IrPt2NiAl4 (#25) by PBEsol -> unit-cell parameter a 2.961 angstrom, unit cell dimension b 4.270 angstrom, c 8.547 angstrom, volumetric mass density 11.51 g/cm3, mean nearest-neighbour (NN) spacing 2.549 angstrom